Al in the symmetric tilt Σ3(111)/[1-10] GB of fcc Cu, one solute atom per 0.66 nm² by RPBE (remark: the same calculation in r2SCAN missed its lab check) => minimum segregation energy over all sites, relative to a substitutional site in bulk Cu (negative if bound) 0.00 eV